{"formula": "Zn5HgS4Se2", "sg": "Cm", "xc": "Stillinger-Weber (force field)", "cell volume per atom [Å^3/atom]": 21.8}
{"formula": "Zn2Al3", "sg": "Immm", "xc": "PBE+D3", "cell volume per atom [Å^3/atom]": 15.5}